[TM] MgCdZn3Te5 [Imm2], (100) surface, 8.8 Å film (remark: doubtful: it includes the strain energy of another functional's geometry): surface energy = 0.34 J/m²
[TM] Rb2Cu2HfTe4 [C2/m], (110)-oriented surface, 11.9 Å film (remark: doubtful: it includes the strain energy of another functional's geometry): surface energy = 0.36 J/m²
[r²SCAN] Co4NiIn5 [P4/mmm], (110) surface, 8.7 Å film (remark: doubtful): surface energy = 1.02 J/m²
[r²SCAN] PdPtGe [P3m1], (11-20) surface, 8.1 Å film: surface energy = 1.46 J/m²
[SCAN+rVV10] 4H-Ag [P63/mmc], (11-20) surface, 4.3 Å film (remark: doubtful: it includes the strain energy of another functional's geometry): surface energy = 1.32 J/m² [experiment: Ag (Fm-3m): mean surface energy = 1.14 J/m² (crystal-vapor)]
[r²SCAN] ordered In0.5Ga0.5Te [I4/mcm], (101)-oriented surface, 10.4 Å film (remark: doubtful: it includes the strain energy of another functional's geometry): surface energy = 0.35 J/m²
[r²SCAN] MgZr2Ir3 [P4/mmm], (110)-oriented surface, 9.3 Å film: surface energy = 1.58 J/m²
[PBEsol] UPt [Cmcm], (001)-oriented surface, 9.9 Å film: surface energy = 1.69 J/m²